DFT results

crystal  space group  method  result
cubic PtRuSc$_2$  No. 225  r2SCAN  bulk modulus 159 GPa
monoclinic AgAu$_2$In$_3$O$_6$(13$\bar{1}$) surface  No. 12  r²SCAN+rVV10  ionization potential 5.42 eV
orthorhombic Ni$_2$Ta$_3$V  No. 42  r2SCAN  largest atomic moment 1.09 μB; magnetisation 0.00 T; size of the spin polarisation at Fermi level 0.00 %; lead of parallel spins over the best other order -8 meV per magnetic atom
Ti4NiHg4  I4/mmm  r2SCAN  magnetic moment 0.00 μB/atom
KCuS  Pnma  r²SCAN+rVV10  magnetic moment 0.00 μB/atom
monoclinic AlO$_4$Ru  No. 14  HSE06  calculated band gap 1.76 eV
K3Na(SO4)2  P-3m1  HSE06  calculated least direct gap 7.57 eV
Bi2O2S  Pnnm  r2SCAN  density 8.87 g/cm³; energy above competing phases -29 meV/atom; cohesive energy 3.68 eV/atom